Computed values

With DFT (PBEsol), we obtain for rhombohedral GaIn$_2$Sc$_2$N$_5$ in R3m (remark: doubtful) a hole mass (harmonic mean over directions) of 0.447 m_e.